DFT results

Compound & Space group & Case & Functional & Result \\
\hline
(11$\bar{2}$0) CaLaPd$_{4}$Ga$_{2}$ surface & P$\bar{6}$m2, #187 & 10.9 Å thick layer & HSE & workfunction 3.53 eV \\
Cd$_{2}$HgTe$_{3}$ & Imm2, #44 & - & r2SCAN+D3(BJ)-ATM & average volume per atom 34.8 A^3/atom \\